compound, symmetry, case, experiment, functional, result
RuAl2, "I4/mmm, no. 139", -1% [110] uniaxial strain, unstrained RuAl2 (Fddd): density = 6.206 g/cm³ (X-ray), r²SCAN, a-axis length 3.107 Å; c-axis length 8.471 Å; ρ 6.296 g cm⁻³; mean nearest-neighbour distance 2.566 Å; d_min(Ru–first shell) 2.566 Å; maximum first-shell Ru–neighbour separation r_max 3.107 Å
KNaCdSnS4, "I-4, no. 82", -, -, HSE06, a-axis length 6.961 Å; c-axis length 9.032 Å; ρ 3.199 g cm⁻³; mean nearest-neighbour distance 2.563 Å; d_min(Na–first shell) 2.801 Å; maximum first-shell Na–neighbour separation r_max 2.801 Å